First-principles data

Formula	System	Theory	Remark	Result
gaseous AlMe2(NEtMe)	name: (ethylmethylamido)dimethylaluminium	G0W0@ωB97X-D3(BJ)//ωB97X-D3(BJ)	-	binding energy of the occupied level numbered 1 from the HOMO, degenerate sets counted once 8.4 eV
gaseous CoCp(CO)(N2)	name: carbonyl(cyclopentadienyl)(dinitrogen)cobalt	G0W0@ωB97X-D3(BJ)//ωB97X-D3(BJ)	not checked against measurements; a ground state's spin is unsure	binding energy of the occupied level numbered 1 from the HOMO, degenerate sets counted once 7.0 eV; binding energy of the occupied level numbered 2 from the HOMO, degenerate sets counted once 7.3 eV; binding energy of the occupied level numbered 3 from the HOMO, degenerate sets counted once 7.9 eV; binding energy of the occupied level numbered 4 from the HOMO, degenerate sets counted once 9.1 eV; binding energy of the occupied level numbered 5 from the HOMO, degenerate sets counted once 9.6 eV; binding energy of the occupied level numbered 6 from the HOMO, degenerate sets counted once 9.6 eV
gaseous TiCp2Cl	name: chlorobis(cyclopentadienyl)titanium	G0W0@ωB97X-D3(BJ)//ωB97X-D3(BJ)	not checked against measurements	binding energy of the occupied level numbered 1 from the HOMO, degenerate sets counted once 7.1 eV; binding energy of the occupied level numbered 2 from the HOMO, degenerate sets counted once 8.4 eV; binding energy of the occupied level numbered 3 from the HOMO, degenerate sets counted once 9.3 eV; binding energy of the occupied level numbered 4 from the HOMO, degenerate sets counted once 9.3 eV; binding energy of the occupied level numbered 5 from the HOMO, degenerate sets counted once 9.6 eV; binding energy of the occupied level numbered 6 from the HOMO, degenerate sets counted once 10.4 eV
gaseous FeI	name: iron monoiodide	G0W0@ωB97X-D3(BJ)//ωB97X-D3(BJ)	not checked against measurements; a ground state's spin is unsure	binding energy of the occupied level numbered 1 from the HOMO, degenerate sets counted once 7.8 eV; binding energy of the occupied level numbered 2 from the HOMO, degenerate sets counted once 9.7 eV; binding energy of the occupied level numbered 3 from the HOMO, degenerate sets counted once 10.4 eV; binding energy of the occupied level numbered 4 from the HOMO, degenerate sets counted once 11.0 eV; binding energy of the occupied level numbered 5 from the HOMO, degenerate sets counted once 11.3 eV; binding energy of the occupied level numbered 6 from the HOMO, degenerate sets counted once 13.4 eV
gaseous BH2(OH2)	name: aquadihydridoboron	G0W0@ωB97X-D3(BJ)//ωB97X-D3(BJ)	not checked against measurements	binding energy of the occupied level numbered 1 from the HOMO, degenerate sets counted once 6.7 eV; binding energy of the occupied level numbered 2 from the HOMO, degenerate sets counted once 11.9 eV; binding energy of the occupied level numbered 3 from the HOMO, degenerate sets counted once 12.2 eV; binding energy of the occupied level numbered 4 from the HOMO, degenerate sets counted once 13.9 eV; binding energy of the occupied level numbered 5 from the HOMO, degenerate sets counted once 14.4 eV; binding energy of the occupied level numbered 6 from the HOMO, degenerate sets counted once 16.0 eV
gaseous AlCl3(CO)	name: carbonyltrichloroaluminium	G0W0@ωB97X-D3(BJ)//ωB97X-D3(BJ)	-	binding energy of the occupied level numbered 1 from the HOMO, degenerate sets counted once 11.7 eV
gaseous SnH2(OH2)	name: aquadihydridotin	G0W0@ωB97X-D3(BJ)//ωB97X-D3(BJ)	-	binding energy of the occupied level numbered 1 from the HOMO, degenerate sets counted once 8.2 eV
gaseous RuCp(SiH3)(CO)2	name: dicarbonyl(cyclopentadienyl)(silyl)ruthenium	G0W0@ωB97X-D3(BJ)//ωB97X-D3(BJ)	not checked against measurements	binding energy of the occupied level numbered 1 from the HOMO, degenerate sets counted once 8.4 eV; binding energy of the occupied level numbered 2 from the HOMO, degenerate sets counted once 9.0 eV; binding energy of the occupied level numbered 3 from the HOMO, degenerate sets counted once 9.5 eV; binding energy of the occupied level numbered 4 from the HOMO, degenerate sets counted once 9.7 eV; binding energy of the occupied level numbered 5 from the HOMO, degenerate sets counted once 10.2 eV; binding energy of the occupied level numbered 6 from the HOMO, degenerate sets counted once 10.9 eV
gaseous Mo(CO)5(CNMe)	name: pentacarbonyl(methyl isocyanide)molybdenum	G0W0@ωB97X-D3(BJ)//ωB97X-D3(BJ)	not checked against measurements	binding energy of the occupied level numbered 1 from the HOMO, degenerate sets counted once 7.5 eV; binding energy of the occupied level numbered 2 from the HOMO, degenerate sets counted once 7.7 eV; binding energy of the occupied level numbered 3 from the HOMO, degenerate sets counted once 12.9 eV; binding energy of the occupied level numbered 4 from the HOMO, degenerate sets counted once 13.0 eV; binding energy of the occupied level numbered 5 from the HOMO, degenerate sets counted once 13.5 eV; binding energy of the occupied level numbered 6 from the HOMO, degenerate sets counted once 14.5 eV
gaseous WBr6	name: tungsten hexabromide	G0W0@ωB97X-D3(BJ)//ωB97X-D3(BJ)	not checked against measurements	binding energy of the occupied level numbered 1 from the HOMO, degenerate sets counted once 9.9 eV; binding energy of the occupied level numbered 2 from the HOMO, degenerate sets counted once 10.5 eV; binding energy of the occupied level numbered 3 from the HOMO, degenerate sets counted once 10.7 eV; binding energy of the occupied level numbered 4 from the HOMO, degenerate sets counted once 12.5 eV; binding energy of the occupied level numbered 5 from the HOMO, degenerate sets counted once 13.2 eV; binding energy of the occupied level numbered 6 from the HOMO, degenerate sets counted once 13.9 eV
gaseous Ti(vinyl)(NMe2)3	name: tris(dimethylamido)(vinyl)titanium	G0W0@ωB97X-D3(BJ)//ωB97X-D3(BJ)	not checked against measurements	binding energy of the occupied level numbered 1 from the HOMO, degenerate sets counted once 8.3 eV; binding energy of the occupied level numbered 2 from the HOMO, degenerate sets counted once 8.4 eV; binding energy of the occupied level numbered 3 from the HOMO, degenerate sets counted once 9.1 eV; binding energy of the occupied level numbered 4 from the HOMO, degenerate sets counted once 9.4 eV; binding energy of the occupied level numbered 5 from the HOMO, degenerate sets counted once 11.0 eV; binding energy of the occupied level numbered 6 from the HOMO, degenerate sets counted once 11.1 eV
gaseous TiCl2Br	name: bromodichlorotitanium	G0W0@ωB97X-D3(BJ)//ωB97X-D3(BJ)	not checked against measurements	binding energy of the occupied level numbered 1 from the HOMO, degenerate sets counted once 9.6 eV; binding energy of the occupied level numbered 2 from the HOMO, degenerate sets counted once 11.3 eV; binding energy of the occupied level numbered 3 from the HOMO, degenerate sets counted once 11.5 eV; binding energy of the occupied level numbered 4 from the HOMO, degenerate sets counted once 12.3 eV; binding energy of the occupied level numbered 5 from the HOMO, degenerate sets counted once 12.4 eV; binding energy of the occupied level numbered 6 from the HOMO, degenerate sets counted once 12.6 eV
gaseous CrCpF	name: (cyclopentadienyl)fluorochromium	G0W0@ωB97X-D3(BJ)//ωB97X-D3(BJ)	not checked against measurements	binding energy of the occupied level numbered 1 from the HOMO, degenerate sets counted once 7.4 eV; binding energy of the occupied level numbered 2 from the HOMO, degenerate sets counted once 8.8 eV; binding energy of the occupied level numbered 3 from the HOMO, degenerate sets counted once 9.4 eV; binding energy of the occupied level numbered 4 from the HOMO, degenerate sets counted once 9.7 eV; binding energy of the occupied level numbered 5 from the HOMO, degenerate sets counted once 9.7 eV; binding energy of the occupied level numbered 6 from the HOMO, degenerate sets counted once 10.5 eV
gaseous SnMe(OH)2	name: dihydroxo(methyl)tin	G0W0@ωB97X-D3(BJ)//ωB97X-D3(BJ)	not checked against measurements	binding energy of the occupied level numbered 1 from the HOMO, degenerate sets counted once 8.4 eV; binding energy of the occupied level numbered 2 from the HOMO, degenerate sets counted once 10.8 eV; binding energy of the occupied level numbered 3 from the HOMO, degenerate sets counted once 11.1 eV; binding energy of the occupied level numbered 4 from the HOMO, degenerate sets counted once 11.4 eV; binding energy of the occupied level numbered 5 from the HOMO, degenerate sets counted once 11.7 eV; binding energy of the occupied level numbered 6 from the HOMO, degenerate sets counted once 11.9 eV
gaseous HfCpCl2	name: dichloro(cyclopentadienyl)hafnium	G0W0@ωB97X-D3(BJ)//ωB97X-D3(BJ)	not checked against measurements	binding energy of the occupied level numbered 1 from the HOMO, degenerate sets counted once 6.8 eV; binding energy of the occupied level numbered 2 from the HOMO, degenerate sets counted once 9.7 eV; binding energy of the occupied level numbered 3 from the HOMO, degenerate sets counted once 10.0 eV; binding energy of the occupied level numbered 4 from the HOMO, degenerate sets counted once 11.6 eV; binding energy of the occupied level numbered 5 from the HOMO, degenerate sets counted once 11.9 eV; binding energy of the occupied level numbered 6 from the HOMO, degenerate sets counted once 12.5 eV
gaseous Ni(OAc)	name: (acetato)nickel	G0W0@ωB97X-D3(BJ)//ωB97X-D3(BJ)	not checked against measurements	binding energy of the occupied level numbered 1 from the HOMO, degenerate sets counted once 7.8 eV; binding energy of the occupied level numbered 2 from the HOMO, degenerate sets counted once 8.4 eV; binding energy of the occupied level numbered 3 from the HOMO, degenerate sets counted once 9.1 eV; binding energy of the occupied level numbered 4 from the HOMO, degenerate sets counted once 9.1 eV; binding energy of the occupied level numbered 5 from the HOMO, degenerate sets counted once 9.3 eV; binding energy of the occupied level numbered 6 from the HOMO, degenerate sets counted once 9.9 eV